Simulation summary

When a B vacancy in h-boron nitride (P63/mmc) (at the measured lattice, charge -1, spin 1, about D3h symmetry, nucleus: B with 3 N at 1.43 to 1.45 Å, 3.81 Å from the atom with the most spin, mean of 3 alike) is calculated with HSE06 (remark: in a test radical the isotropic part was over 25% off the all-electron value), the principal ¹¹B hyperfine value (smallest in size) is -0.21 MHz, the principal ¹¹B hyperfine value (middle in size) is -0.90 MHz, the principal ¹¹B hyperfine value (largest in size) is -1.18 MHz and the core-polarization part of the isotropic ¹¹B hyperfine coupling is 0.09 MHz.